DFT results

rhombohedral Ba2Zn15In2 (space group R-3m, #166) by r2SCAN meta-GGA -> absorptive part of the interband relative permittivity at 3 eV 12, absorptive part of the interband relative permittivity at 5 eV 3.2
skutterudite CeOs4Sb12, antimony-121 Mössbauer spectra by r2SCAN meta-GGA -> Sb Mössbauer isomer shift with respect to InSb 0.08 mm/s, e²qQ for Sb 8.95 mm/s, electric field gradient Vzz at Sb -20.4 ×10²¹ V/m², Sb-site field-gradient asymmetry parameter 0.43
Ba2CaCuNi2F14 (space group C2/c) by r²SCAN+U -> shortest Ni–F bond length 1.79 angstrom, shortest Cu–F bond length 1.89 angstrom, shortest Ca–F bond length 2.26 angstrom, shortest Ba–F bond length 2.69 angstrom
monoclinic K2MnF5 (potassium pentafluoromanganate(III)) (space group C2/c, #15) by r²SCAN+U -> separation of the two highest valence bands in the VBM spin channel 1.49 eV